dimolybdenum nitride (Mo2N) in I4_1/amd, Si-on-Mo substitution; r²SCAN; QTAIM atomic charge q(Si) 1.01 e; Si site moment, m(Si) 0.0 Bohr magnetons; relaxation volume -1.6 Å³; nearest Si–N separation 1.89 Å
a-In–Ga–Zn–O with cation ratio In:Ga:Zn = 5:1:6, Zn atom (bonded to 3 O; to 4 O without the defect; 2.97 Å from the defect) at an O vacancy (charge +2; the missing O was bonded to 1 In, 1 Ga and 2 Zn; nearest metals In at 2.2 Å, Zn at 2.6 Å, Zn at 2.8 Å, Ga at 2.9 Å and Zn at 3.0 Å); r²SCAN (remark: such values missed their lab check; a learned potential made the glass; the structure isn't a minimum in HSE06); ⁶⁷Zn quadrupolar coupling constant C_Q 55.8 MHz; EFG tensor asymmetry 0.27
interstitial O in amorphous InGaZnO4, at a site where it rests at charge 0 as a peroxide ion, with O bonded to Ga at 1.91 Å, In at 2.13 Å, and O bonded to In at 2.19 Å, In at 2.33 Å, Fermi level at the conduction band minimum, against ½O2; r²SCAN (remark: a learned potential made the glass; not checked against measurements, and a related check on crystals missed; a single hole may be bound too weakly; one site in one model); ΔE_f (charge -1) 0.03 eV
interstitial H in amorphous In2O3, 180-atom sample no. 2; DD-PBE0 (remark: a learned potential made the glass; not checked against measurements); +1/-1 charge-state transition level measured downward from the CBM (each charge at its preferred site, non-hydride configurations excluded at -1) -1.19 eV; defect level +1/-1 below E_C (positive = below the CBM), with each charge state at its minimum-energy site -0.93 eV
Si(001)-(2×1):H surface, apart from the reacting sites, reaction GeCl2(g) → GeCl2* (addition to dangling bonds; the Ge atom bridges the two sites) at the two atoms of one dimer (bare Ge and bare Ge), 2.36 nm² simulation cell; r²SCAN+rVV10; length of the shorter of the two new Ge–Ge bonds in the product 2.43 Å; product Ge-Ge bond distance (longer of the two bonds formed) 2.43 Å
amorphous Zn2SiO4, reaction Si-O + HF → Si-F + H-O of one molecule with one Si-O bond, at one 1.64 Å bond picked for a low transition state, with the attacked Si bonded to 4 O, and the leaving O to 1 Si and 2 Zn at angles of 108° and 125° to the bond; PBE0-D3(BJ) on r²SCAN+rVV10 geometries (remark: the same calculation in r2SCAN+rVV10 missed its lab check on reaction energies; a learned potential made the glass; other bonds change too; the search is unsure in glasses with a metal; includes a lasting rearrangement of the glass); ΔE_r with respect to the isolated gas molecule and the empty glass host (exothermic if < 0) -0.36 eV
dissociation of adsorbed cyclo[CCHCH2CHCHCH] into cyclo[CCHCHCHCHCH]* and H* on Co(0001); r²SCAN+rVV10//rev-vdW-DF2 (remark: not checked against measurements); energy of reaction with all species adsorbed separately -0.63 eV
O-deficient orthorhombic Pca2_1 Hf0.75Zr0.25O2 with uncompensated vacancies on 3.12% of the O sites, zero external stress, one Hf24Zr8O62 SQS supercell, one domain, index 1 for the long axis and 3 for the polar axis, pointing along P relative to fluorite; HSE06 (remark: not checked against measurements); elastic stiffness C44 96 GPa; elastic stiffness C55 88 GPa; elastic stiffness C66 131 GPa